Simulation summary

the gas-phase reaction Ru(cyclo[CHCHCHCHN])(EtCp) + Si(NH2)4 → Ru(cyclo[CHCHCHCHN])(NHSi(NH2)3) + EtCpH, second reactant: a molecular model of an amino group; surface modeled: silicon nitride; EtCpH: 1-ethylcyclopentadiene by ωB97X-D3(BJ) (remark: another of the model's groups binds in the highest saddle, which may lie too low) -> activation entropy ΔS‡ at 298 K and 1 bar for the singlet pathway from isolated reactants -188.9 J/(mol K), zero-point energy of the singlet transition state relative to the separated reactants -8.8 kJ/mol